Calculated properties

Calculations on GaMn [No. 221] with WC yield a total magnetic moment per atom of 1.43 μ_B/atom.
Calculations on Al2Fe3Ga [No. 123] (-2.4% biaxial strain in the (001) plane) with v2-sregTM yield a total magnetic moment per atom of 0.35 μ_B/atom.
With HSE, we obtain for GaNi4Sc [No. 65] a density of states N(E) averaged over approximately EF ± 0.2 eV of 0.358 states/eV per atom.
Calculations on L10 MnPd [No. 123] (-0.75% uniaxial strain along [110]) with r²SCAN yield an average strain perpendicular to the loading direction of 0.216 %.
With r2SCAN+D3(BJ)-ATM, we obtain for C3Si2Ti [No. 156] a hole effective mass (harmonic mean over directions) of 0.788 m₀.
With GGA-PBEsol, we obtain for CaAg3Ga2 [P6/mmm] a unit cell dimension a of 5.614 Å, a c-axis length of 4.252 Å, a calculated density of 7.199 g cm⁻³ and a mean nearest-neighbor separation of 2.768 Å.
With LDA, we obtain for Cu3Ga2Y [No. 65] a cell volume per atom of 14.7 Å³/atom.
With N12, we obtain for COS (carbon oxysulfide) [No. 160] (at 3 GPa) a calculated band gap Eg of 4.50 eV.